First-principles data

## Nb2Ni [I4/mcm], (301) surface, no spin
r2SCAN meta-GGA results
work function Φ: 3.87 eV

## V3SiC2 [P63/mmc]
r2SCAN meta-GGA results
spin polarization of the current (negative for minority spin): 0.00 %
smallest unscreened plasma frequency for any polarisation direction: 2.72 eV
intraband plasma frequency maximised over crystal directions: 4.80 eV
ρ × λ: 10.4 10⁻¹⁶ Ω m²
product of bulk resistivity and mean free path along the most favourable axis: 8.4 10⁻¹⁶ Ω m²
product of bulk resistivity and mean free path along the least favourable axis: 19.1 10⁻¹⁶ Ω m²